{"formula": "F6Na2Th", "sg": "P321", "xc": "DFT (r2SCAN)", "heat of formation [eV per atom]": -3.84}
{"formula": "LiPt", "sg": "R-3m", "xc": "DFT (r2SCAN)", "heat of formation [eV per atom]": -0.64}
{"formula": "PSOF7", "sg": "P1", "xc": "DFT (r2SCAN)", "heat of formation [eV per atom]": -2.31}
{"formula": "Cl3I3O7S2", "sg": "P1", "xc": "r2SCAN+D4", "heat of formation [eV per atom]": -0.75}
{"formula": "B2Ge4Ir7Lu4", "sg": "I4/mmm", "xc": "DFT-PBE", "heat of formation [eV per atom]": -0.69}
{"formula": "TcP3", "sg": "Pnma", "xc": "DFT (r2SCAN)", "heat of formation [eV per atom]": -0.53}
{"formula": "Ti5CuP3", "sg": "Amm2", "xc": "DFT (r2SCAN)", "heat of formation [eV per atom]": -1.06}
{"formula": "MoFe2Co2Be18", "sg": "Fd-3m", "xc": "DFT (r2SCAN)", "heat of formation [eV per atom]": -0.13}